Calculated properties

r²SCAN molecular dynamics predicts that the recoil ejection of GeCl from the surface of HCl/Ge(100) at a coverage of 0.8 HCl per nm² (starting from the clean p(2×2) buckled-dimer surface) (kick along the outward normal to the group GeCl as a whole, which has 3 Ge-Ge bonds to the surface and whose Ge lies 2.04 Å below the highest atom, 1.28 nm² cell at 0 K, one trajectory after a recoil of 6.716 eV) has a greatest force pulling the GeCl back of 3.21 eV/Å, a rise of the GeCl at the greatest force of 0.950 Å, an angle of its flight from the normal (as the GeCl comes clear) of 38 degrees, a kinetic energy of its lateral motion (as the GeCl comes clear) of 0.29 eV, a kinetic energy of its rotation and vibration (as the GeCl comes clear) of 0.11 eV and a kinetic energy of the slab (as the GeCl comes clear) of 0.44 eV.